Computed values

Crystal; Space group; Case; Theory; Remark; Result
(010)-oriented orthorhombic Ir2Ni surface; #71; 12.9 Å film; r2SCAN meta-GGA; -; D(E) averaged from about 0.2 eV below to about 0.2 eV above EF 1.190 states/eV per atom
(100)-oriented tetragonal Zr2MoGe2 surface; #127; 10.2 Å film; rev-vdW-DF2; -; D(E) averaged from about 0.2 eV below to about 0.2 eV above EF 0.859 states/eV per atom
(100)-oriented tetragonal WRhPtNi surface; #119; 3.8 Å film; DFT (PBEsol); -; D(E) averaged from about 0.2 eV below to about 0.2 eV above EF 1.166 states/eV per atom
(010)-oriented orthorhombic Zr2VN3 surface; #71; 4.5 Å film; r2SCAN meta-GGA; -; "D(E) averaged from about 0.2 eV below to about 0.2 eV above EF 0.439 states/eV per atom; spin polarisation in the vicinity of the Fermi level 3.53 %; largest local spin magnetic moment μ_spin 1.559 μ_B"
(100)-oriented monoclinic Rh4NiZn surface; #12; 13.0 Å film; DFT-LDA; -; D(E) averaged from about 0.2 eV below to about 0.2 eV above EF 1.623 states/eV per atom
(100)-oriented monoclinic Pt3Au2Cu4 surface; #12; 8.0 Å film; HSE06 hybrid DFT; -; D(E) averaged from about 0.2 eV below to about 0.2 eV above EF 0.282 states/eV per atom
(110)-oriented tetragonal MgLa3Al2 surface; #123; 7.9 Å film; WC; -; D(E) averaged from about 0.2 eV below to about 0.2 eV above EF 1.076 states/eV per atom
(10-10)-oriented hexagonal CaNi2Ga surface; #194; 10.6 Å film; r2SCAN meta-GGA; doubtful; D(E) averaged from about 0.2 eV below to about 0.2 eV above EF 0.791 states/eV per atom
LaPdSb2; -; thin film exposing the (100) face, about 9 Å thick, with Bi for the outermost Sb; rev-vdW-DF2; -; D(E) averaged from about 0.2 eV below to about 0.2 eV above EF 0.618 states/eV per atom
(110)-oriented tetragonal Y2ZnIn surface; #123; 5.1 Å film; DFT-LDA; doubtful; D(E) averaged from about 0.2 eV below to about 0.2 eV above EF 1.286 states/eV per atom
(100)-oriented orthorhombic Ag3In surface; #59; 9.4 Å film; HSE06 hybrid DFT; -; D(E) averaged from about 0.2 eV below to about 0.2 eV above EF 0.281 states/eV per atom
Au3Ag2In; P-6m2; (11-20) surface, 5.9 Å film; r2SCAN meta-GGA; doubtful; D(E) averaged from about 0.2 eV below to about 0.2 eV above EF 0.265 states/eV per atom
V4W3Cr; P4/mmm; (110) surface, 4.3 Å film; WC; -; D(E) averaged from about 0.2 eV below to about 0.2 eV above EF 1.619 states/eV per atom
CoNi; P-3m1; (10-11) surface, 8.2 Å film; DFT (PBEsol); -; "D(E) averaged from about 0.2 eV below to about 0.2 eV above EF 1.287 states/eV per atom; spin polarisation in the vicinity of the Fermi level -75.48 %; largest local spin magnetic moment μ_spin 1.808 μ_B"
(0001)-oriented hexagonal WNi3 surface; #194; 4.2 Å film; TM; -; D(E) averaged from about 0.2 eV below to about 0.2 eV above EF 0.730 states/eV per atom
cubic CaYAuAg; #216; -; r2SCAN-L; -; "D(E) averaged from about 0.2 eV below to about 0.2 eV above EF 0.701 states/eV per atom; average electron speed at the Fermi level 5.658 10⁵ m/s"
(010)-oriented monoclinic Hf2S3 surface; #12; 5.3 Å film; r2SCAN meta-GGA; -; D(E) averaged from about 0.2 eV below to about 0.2 eV above EF 0.431 states/eV per atom
(100)-oriented tetragonal GaSb surface; #119; 8.2 Å film; vdW-DF3-opt2; -; D(E) averaged from about 0.2 eV below to about 0.2 eV above EF 0.431 states/eV per atom
(100)-oriented tetragonal AgSO4 surface; #82; 5.9 Å film; MS-PBEl; -; D(E) averaged from about 0.2 eV below to about 0.2 eV above EF 0.652 states/eV per atom
(110)-oriented tetragonal IrCo2Ni2Al5 surface; #99; 6.1 Å film; HSE06 hybrid DFT; -; "D(E) averaged from about 0.2 eV below to about 0.2 eV above EF 0.320 states/eV per atom; spin polarisation in the vicinity of the Fermi level -11.42 %; largest local spin magnetic moment μ_spin 1.606 μ_B"
(100)-oriented orthorhombic Zr3GaO surface; #63; 6.9 Å film; HSE06 hybrid DFT; -; D(E) averaged from about 0.2 eV below to about 0.2 eV above EF 0.467 states/eV per atom
Ti2NbGe6; C222; (001) surface, 13.5 Å film; DFT (PBEsol); -; D(E) averaged from about 0.2 eV below to about 0.2 eV above EF 0.705 states/eV per atom
(11-20)-oriented hexagonal Mo2Ru3Ni surface; #187; 5.4 Å film; DFT-LDA; -; "D(E) averaged from about 0.2 eV below to about 0.2 eV above EF 1.434 states/eV per atom; largest local spin magnetic moment μ_spin 0.002 μ_B"
Ni3InAl2; P4/mmm; (110) surface, 4.1 Å film; r2SCAN+rVV10; -; D(E) averaged from about 0.2 eV below to about 0.2 eV above EF 0.749 states/eV per atom